1. In2 Mn1 O6 Ti1 [R3], at 300 K: r2SCAN+U median mean free path (MFP) of heat-conducting phonons 62 nm, median vg of heat-carrying phonons 3.1 km s⁻¹, median relaxation time τ of the heat carriers 17 ps
2. half-Heusler ScPtBi, at 600 K: r2SCAN meta-GGA median mean free path (MFP) of heat-conducting phonons 41 nm, median vg of heat-carrying phonons 1.9 km s⁻¹, median relaxation time τ of the heat carriers 24 ps
3. Cr1 S6 Ti2 [C2/m], at 300 K: r2SCAN+rVV10 median mean free path (MFP) of heat-conducting phonons 52 nm, median vg of heat-carrying phonons 3.5 km s⁻¹, median relaxation time τ of the heat carriers 13 ps
4. Gd1 Li3 P2 [P-3m1], at 300 K: r2SCAN meta-GGA median mean free path (MFP) of heat-conducting phonons 37 nm, median vg of heat-carrying phonons 3.0 km s⁻¹, median relaxation time τ of the heat carriers 11 ps
5. Co1 Mg14 Mn1 O16 [P4/mmm], at 600 K: r2SCAN+U median mean free path (MFP) of heat-conducting phonons 57 nm, median vg of heat-carrying phonons 5.8 km s⁻¹, median relaxation time τ of the heat carriers 11 ps
6. Ba2ZnSbP [P21/m], at 300 K: r2SCAN+rVV10 median mean free path (MFP) of heat-conducting phonons 17 nm, median vg of heat-carrying phonons 1.6 km s⁻¹, median relaxation time τ of the heat carriers 10 ps
7. Ca1 Ga2 N2 Sr1 [P4mm], at 600 K: r2SCAN meta-GGA median mean free path (MFP) of heat-conducting phonons 2.5 nm, median vg of heat-carrying phonons 2.4 km s⁻¹, median relaxation time τ of the heat carriers 1.3 ps
8. Ba1 Ca1 Fe1 N2 [C2/m], at 600 K: r2SCAN meta-GGA median mean free path (MFP) of heat-conducting phonons 28 nm, median vg of heat-carrying phonons 2.3 km s⁻¹, median relaxation time τ of the heat carriers 10 ps
9. Co1 O2 Se2 Sr2 Zn1 [P3m1], at 300 K: r2SCAN meta-GGA median mean free path (MFP) of heat-conducting phonons 20 nm, median vg of heat-carrying phonons 2.0 km s⁻¹, median relaxation time τ of the heat carriers 9.7 ps
10. SrFe3O(PO4)3 [P21/m], at 600 K: r2SCAN+U median mean free path (MFP) of heat-conducting phonons 7.2 nm, median vg of heat-carrying phonons 2.6 km s⁻¹, median relaxation time τ of the heat carriers 2.6 ps
11. S2 Y1 [C2/m], at 600 K: r2SCAN meta-GGA median mean free path (MFP) of heat-conducting phonons 16 nm, median vg of heat-carrying phonons 2.8 km s⁻¹, median relaxation time τ of the heat carriers 5.2 ps
12. B2 Ge1 Ni1 O6 [R-3], at 300 K: r2SCAN+U median mean free path (MFP) of heat-conducting phonons 58 nm, median vg of heat-carrying phonons 4.6 km s⁻¹, median relaxation time τ of the heat carriers 12 ps
13. Ca1 O3 Sn2 [Pnma], at 300 K: r2SCAN+rVV10 median mean free path (MFP) of heat-conducting phonons 66 nm, median vg of heat-carrying phonons 2.0 km s⁻¹, median relaxation time τ of the heat carriers 30 ps
14. Ca3 O6 Rh1 Y1 [R-3c], at 600 K: r2SCAN meta-GGA median mean free path (MFP) of heat-conducting phonons 5.1 nm, median vg of heat-carrying phonons 3.2 km s⁻¹, median relaxation time τ of the heat carriers 1.4 ps
15. Mn1 O6 Se2 [P21/c], at 300 K: r2SCAN+U median mean free path (MFP) of heat-conducting phonons 73 nm, median vg of heat-carrying phonons 2.9 km s⁻¹, median relaxation time τ of the heat carriers 23 ps
16. Sn1 V3 [Pm-3n], at 300 K: r2SCAN meta-GGA median mean free path (MFP) of heat-conducting phonons 67 nm, median vg of heat-carrying phonons 2.7 km s⁻¹, median relaxation time τ of the heat carriers 24 ps
17. Ag2 S1 Se3 Y2 [Cm], at 300 K: r2SCAN meta-GGA median mean free path (MFP) of heat-conducting phonons 22 nm, median vg of heat-carrying phonons 1.9 km s⁻¹, median relaxation time τ of the heat carriers 12 ps
18. B2 S6 Sr3 [C2/c], at 300 K: r2SCAN meta-GGA median mean free path (MFP) of heat-conducting phonons 17 nm, median vg of heat-carrying phonons 2.5 km s⁻¹, median relaxation time τ of the heat carriers 6.5 ps
19. Al1 Cd1 S1 Sb1 [R3m], at 300 K: r2SCAN+rVV10 median mean free path (MFP) of heat-conducting phonons 100 nm, median vg of heat-carrying phonons 2.1 km s⁻¹, median relaxation time τ of the heat carriers 47 ps
20. Ba3CeZrS6 [R-3c], at 600 K: r2SCAN+rVV10 median mean free path (MFP) of heat-conducting phonons 16 nm, median vg of heat-carrying phonons 2.4 km s⁻¹, median relaxation time τ of the heat carriers 6.4 ps
21. Cu1 S1 Se1 Y1 [P3m1], at 300 K: r2SCAN meta-GGA median mean free path (MFP) of heat-conducting phonons 66 nm, median vg of heat-carrying phonons 2.4 km s⁻¹, median relaxation time τ of the heat carriers 25 ps
22. Ga1 Ni1 O4 Zn1 [C2/c], at 600 K: r2SCAN+U median mean free path (MFP) of heat-conducting phonons 64 nm, median vg of heat-carrying phonons 3.9 km s⁻¹, median relaxation time τ of the heat carriers 15 ps
23. Ge1 Se6 Si2 [C2/c], at 600 K: r2SCAN+rVV10 median mean free path (MFP) of heat-conducting phonons 14 nm, median vg of heat-carrying phonons 1.8 km s⁻¹, median relaxation time τ of the heat carriers 8.0 ps
24. Ga7 Te10 [R32], at 300 K: r2SCAN+rVV10 median mean free path (MFP) of heat-conducting phonons 90 nm, median vg of heat-carrying phonons 1.6 km s⁻¹, median relaxation time τ of the heat carriers 57 ps